First-principles data

At the PBEsol level, LuGeS (P4/nmm) (remark: without LO-TO splitting) shows an ω<sub>max</sub>(Γ) of 287 cm⁻¹.

At the r2SCAN level, Mg<sub>2</sub>Cd<sub>2</sub>ZnTe<sub>5</sub> (magnesium cadmium zinc telluride) (Imm2) (remark: without LO-TO splitting) shows an ω<sub>max</sub>(Γ) of 288 cm⁻¹.

According to PET-MAD-S 1.6 (machine-learned potential), K2HgSnSe4 (I-42m) (+3% biaxial strain in the (001) plane) (remark: without LO-TO splitting) has an ω<sub>max</sub>(Γ) of 231 cm⁻¹.

At the PET-OMat-S (machine-learned potential) level, Zn<sub>3</sub>MgS<sub>2</sub>Se<sub>2</sub> (Fmm2) (remark: without LO-TO splitting) shows an ω<sub>max</sub>(Γ) of 324 cm⁻¹.

According to PBEsol, HfZrV<sub>10</sub> intermetallic (C2/m) ((001)-plane biaxial strain: +1.6%, cell clamped out of plane) (remark: without LO-TO splitting) has an ω<sub>max</sub>(Γ) of 257 cm⁻¹.

According to r2SCAN, Mg4SSe3 (Cm) (remark: without LO-TO splitting) has an ω<sub>max</sub>(Γ) of 330 cm⁻¹.

At the MACE-MPA-0 (machine-learned potential) level, TaNbV<sub>2</sub>C<sub>2</sub> (tantalum niobium vanadium carbide) (P3m1) (remark: without LO-TO splitting) shows an ω<sub>max</sub>(Γ) of 536 cm⁻¹.

According to PBEsol, ZnAl4As4S (R3m) (+0.8% biaxial strain in the (0001) plane) (remark: without LO-TO splitting) has an ω<sub>max</sub>(Γ) of 440 cm⁻¹.

At the r2SCAN level, lutetium titanate (C2/m) (-1.5% [001] uniaxial strain) (remark: without LO-TO splitting) shows an ω<sub>max</sub>(Γ) of 863 cm⁻¹.

At the PBEsol level, Ge<sub>5</sub>SSe<sub>2</sub>Te<sub>2</sub> (R-3m) (remark: without LO-TO splitting) shows an ω<sub>max</sub>(Γ) of 218 cm⁻¹.

At the PBEsol level, Nb2Ta2CN3 (P3m1) (remark: without LO-TO splitting) shows an ω<sub>max</sub>(Γ) of 647 cm⁻¹.

At the PET-OMat-S+D3(BJ) (machine-learned potential) level, Bi4SOSe2Cl4 (Cm) (under uniaxial strain of +4.5% in the [001] direction) (remark: without LO-TO splitting) shows an ω<sub>max</sub>(Γ) of 446 cm⁻¹.